Q: What does ωB97M-V//ωB97X-D3(BJ) give for the gas-phase dissociation TaCl3(OtBu)⁻ → TaCl2(OtBu) + Cl⁻ (remark: not checked against measurements; spin-contaminated)?
A: The energy change on dissociation at 0 K is 2.22 eV.

Task: estimate the ωB97M-V//ωB97X-D3(BJ) result for the gas-phase dissociation Mo(allyl)3⁻ → Mo(allyl)2 + allyl⁻ (remark: not checked against measurements; a ground state's spin is unsure).
Answer: energy change on dissociation at 0 K 3.48 eV